First-principles data

tetragonal Ag2ScInS4 [I-4] by AM05+SOC (remark: doubtful: it includes the strain energy of another functional's geometry) => excess enthalpy over a mechanical mixture of I-42d AgInS2 and I-42d AgScS2 7.104 meV/atom